Calculated properties

Si (space group Fd-3m), La on an interstitial site at the 90° Lomer dislocation, Burgers vector 1/2⟨110⟩, line along ⟨110⟩, glide plane (001), core structure: 5/7 ring, one defect per 15.4 Å of line / r2SCAN (remark: not checked against measurements; the crystal between the cell's cores is strongly sheared) / charge transition level ε(+1/0) at the dislocation core, relative to the bulk VBM: 0.42 eV / ε(+1/0) − E_VBM in the bulk: 0.43 eV / ε(0/-1) − E_VBM in the bulk: 0.70 eV
AsGa (space group F-43m), copper on the gallium sublattice at the Ga-core 30° Shockley partial dislocation, Burgers vector 1/6⟨112⟩, line along ⟨110⟩, glide plane (111), core structure: glide set, with its core atoms paired along the line, one defect per 16.0 Å of line / r2SCAN (remark: not checked against measurements) / ε(+1/0) − E_VBM in the bulk: 0.01 eV / ε(0/-1) − E_VBM in the bulk: 0.12 eV / ε(-1/-2) − E_VBM in the bulk: 0.40 eV